Calculated properties

With DFT (r2SCAN), we obtain for intermetallic Nb₆AlSn in Pm3̄, #200 a density of states within about 0.2 eV of the Fermi level of 1.352 states/eV per atom. Calculations on Nb6MnMg in Pm-3 (-1.6% uniaxial strain along [111]) with DFT (r2SCAN) yield a volume of 17.1 Å³/atom. With DFT (r2SCAN), we obtain for intermetallic Ti₃MoIr₄ in R3̄m, #166 (fixed Ti₃MoCo₄ cell) a density of states within about 0.2 eV of the Fermi level of 0.654 states/eV per atom. With PET-MAD-S 1.6 (machine-learned potential), we obtain for WRuIr₂O₈ (tungsten ruthenium iridium oxide) in Cmm2, #35 (+3% uniaxial strain parallel to [100]) an energy relative to the unstrained cell of 11.58 meV/atom and a uniaxial stress, positive in tension of 10.74 GPa.